Within r²SCAN, Al3PSb2 (Imm2) (remark: without LO-TO splitting) is found to have a top zone-centre optical mode of 414 cm^-1.
Within PET-OMat-S (machine-learned potential), Cu2ZnSnS2Te2 (Fmm2) (at 8 GPa) (remark: without LO-TO splitting) is found to have a top zone-centre optical mode of 323 cm^-1.
Within PBEsol, SrAsH (P21/m) (-1.6% biaxial strain in the (010) plane) (remark: without LO-TO splitting) is found to have a top zone-centre optical mode of 1856 cm^-1.
CaInAuAl (Cmc21) was studied in PET-OMat-S (machine-learned potential) (remark: without LO-TO splitting), where its top zone-centre optical mode equals 246 cm^-1.
LaIr2 (Fd-3m) was studied in HSE06 (remark: without LO-TO splitting), where its top zone-centre optical mode equals 191 cm^-1.
Within PBEsol, HfCoGe2 (P4/nmm) (+3% biaxial strain in the (110) plane) (remark: without LO-TO splitting) is found to have a top zone-centre optical mode of 305 cm^-1.
PdCu7 (Fm-3m) was studied in HSE06 (remark: without LO-TO splitting), where its top zone-centre optical mode equals 251 cm^-1.
Within PBEsol, La4Y2O9 (P-3m1) (remark: without LO-TO splitting) is found to have a top zone-centre optical mode of 557 cm^-1.
HgZn3S3Te (R3m) (-1.6% uniaxial strain along [1-100]) was studied in r²SCAN (remark: doubtful: the cells may differ in a second way, such as a distortion that only some of them made, so their differences needn't come from the stated change; without LO-TO splitting), where its top zone-centre optical mode equals 328 cm^-1.
Hf2ZrAgN (P4/mmm) was studied in PBEsol (remark: without LO-TO splitting), where its top zone-centre optical mode equals 600 cm^-1.
In2Al2PAs3 (P3m1) (+2.4% biaxial strain in the (10-10) plane) was studied in HSE06 (remark: without LO-TO splitting), where its top zone-centre optical mode equals 408 cm^-1.
TaPt8 (I4/mmm) was studied in PBEsol (remark: without LO-TO splitting), where its top zone-centre optical mode equals 180 cm^-1.